First-principles data

Within r²SCAN, K4ZnP2 [C2221] (+1.5% biaxial strain in the (001) plane) (remark: doubtful) is found to have a hole mass (harmonic mean over directions) of 1.512 m_e.
ScInN2 [Cm] was studied in revTPSS (remark: doubtful), where its hole mass (harmonic mean over directions) equals 0.547 m_e.